Formula, Symmetry, Functional, Energy separation ΔE to the next valence band [eV]
B₆N₆H₁₀, "C2/c, No. 15", r2SCAN+rVV10, 0.31